| Compound | Space group | System | Method | Total spin moment per cell [Bohr magnetons] |
|---|---|---|---|---|
| LiN3 | R-3m | O substituting for N (1-fold site), 1 in 24 | RS-DDH | 1 |